bare Ru(101̄0) following nitrogen adsorption, 4.4 × 10¹⁴ cm⁻² N added, simulation cell with a 0.92 nm² cross-section parallel to the surface
functional: r²SCAN+rVV10
remark: from a provisional projection; r2SCAN+rVV10's magnetism here may be an artefact
mean N-Ru ICOHP (added N bonded to 3 Ru): -4.94 eV
mean N-Ru bond order ICOBI (added N bonded to 3 Ru): 0.75